{"compound": "H-covered Si(001)-2×1, with one As atom just under the site", "system": "reaction H* + H* → H2(g) (recombinative desorption) at the two atoms of one dimer (Si-H and Si-H), 2.36 nm² cell", "method": "rev-vdW-DF2//r²SCAN+rVV10", "remark": "not checked against measurements; its electronic state is in doubt", "net reaction energy to the desorbed, separated products [eV]": 1.16, "energy of reaction to the adsorbed products (desorption not included) [eV]": 1.12, "E_des (product) [eV]": 0.04}
{"compound": "bare (110) face of tungsten", "system": "reaction [C4H10O3P]* + MoOCl4 → Cl* + [C4H10O3P]MoOCl3* at a full inhibitor layer of butylphosphonic acid (bound by BuPO3H2 → PC4H10O3* + ½ H2; 5.4 per nm²), less one molecule per cell,, cell footprint 1.48 nm²", "method": "r²SCAN+rVV10", "remark": "not checked against measurements; the reference layer relaxed to a lower form", "adsorbed-product state energy with respect to the isolated reactants [eV]": -2.32}
{"compound": "bixbyite indium oxide", "space_group": "Ia-3", "system": "interstitial oxygen (O(i)), charge -1, spin 1/2, about C1 symmetry, nucleus: O with 4 In at 2.14 to 2.21 Å, 2.67 Å from the atom with the most spin", "method": "r²SCAN on HSE06 geometries", "remark": "this charge is never the stable one", "quadrupolar coupling constant χ of oxygen-17 [MHz]": 1.34, "spin density integrated over the atom's Voronoi cell [electrons]": 0.047}
{"compound": "a-SiO2 with an OH site density of 4.1 sites/nm²", "system": "reaction O-H* + SiH2(NEt2)2 → O-SiH(NEt2)2* + H2 (SiH2(NEt2)2 = bis(diethylamino)silane), cell footprint 1.45 nm²", "method": "r²SCAN+rVV10", "remark": "one patch of a glass that a learned potential made; the slab has a lower form", "d_Si-O (new bond, product state) [Å]": 1.65}